{"formula": "TaNb2SiC4", "sg": "P3m1", "case": "at 4.5 GPa", "xc": "DFT-HSE06", "remark": "without LO-TO splitting", "highest zone-center phonon [cm⁻¹]": 763}